When 1T-CoTe$_{2}$ is calculated with WC, the mean density of states in a window of roughly ±0.2 eV centred on E$_{F}$ is 0.503 states/eV per atom and the Fermi velocity averaged over the Fermi surface is 5.702 10⁵ m/s. We ran PBE on Co$_{3}$AuSi$_{6}$ (R-3m, #166) and found that its enthalpy of formation is -0.38 eV atom⁻¹. When Y$_{2}$Sc$_{2}$AlInN$_{6}$ (P2/m, #10) is calculated with LAK (remark: doubtful: it includes the strain energy of another functional's geometry), the enthalpy of formation is -1.36 eV atom⁻¹. When Cs$_{2}$TlGaBr$_{3}$F$_{3}$ (R3m, #160) is calculated with PBE, the V/N is 29.3 Å3/atom.